Simulation summary

tetragonal GdTaSbO (space group P4/nmm); r2SCAN; atomic volume 20.0 A^3/atom
tetragonal Sc2As (space group P4/nmm); LDA; bulk modulus 99 GPa